Formula; Symmetry; Case; Theory; Remark; Hole eff. mass (directional harmonic avg.) [mₑ]
thallium lead iodide; Cmcm, No. 63; -; DFT-r2SCAN; doubtful; 0.759
Si2AsP; Cm; sheet, 2 layers; PBE+D3(BJ); doubtful; 0.984
CsRbSnCl6; F-43m; -; MS2; doubtful; 1.665
copper indium tungsten oxide CuInW2O8; C2/c, No. 15; -; DFT-PBEsol; -; 1.510